{"formula": "PtPd", "sg": "P6₃/mmc", "case": "using the PtAu cell parameters", "xc": "r2SCAN", "mean density of states in a window of roughly ±0.2 eV centred on EF [states/eV per atom]": 1.962, "average band velocity magnitude at EF [10⁵ m/s]": 2.858, "isotropically averaged Drude plasma energy [eV]": 6.075, "free-carrier plasma energy in the ab plane [eV]": 6.854, "ħω_p,c [eV]": 4.096, "bulk resistivity × MFP, directional mean [10⁻¹⁶ Ω m²]": 5.181}